ordered In0.6Ga0.4 (I4/mmm, #139) by PBE => density of electronic states g(E) within roughly 0.2 eV on either side of the Fermi level 0.478 states/eV per atom